First-principles data

## GeSi3O5 in Cmc21, #36
HSE06 results
net magnetic moment μ: 0.0 μB/atom